1. one Mo atom on suspended single-layer 1T-PtSe2 with a closest-spaced pair of V_Se, one per face: rev-vdW-DF2 on r2SCAN+rVV10 geometries (remark: not checked against measurements; may not be converged; a trap on the path costs more to leave; leaving the opening costs more) energy barrier for passing through the monolayer from the landing site 0.23 eV
2. gaseous ZnCl(OSiH3), name: chloro(siloxo)zinc: binary-encounter-Bethe (BEB) theory on Hartree-Fock orbitals with an ωB97M-V threshold (remark: not checked against measurements) rate coefficient for ionization by electron impact (Maxwell–Boltzmann distribution, k_BT_e = 2 eV) 2e-16 m³/s, rate coefficient for ionization by electron impact (Maxwell–Boltzmann distribution, k_BT_e = 3 eV) 1.9e-15 m³/s, rate coefficient for ionization by electron impact (Maxwell–Boltzmann distribution, k_BT_e = 5 eV) 1.3e-14 m³/s, rate coefficient for ionization by electron impact (Maxwell–Boltzmann distribution, k_BT_e = 10 eV) 7.3e-14 m³/s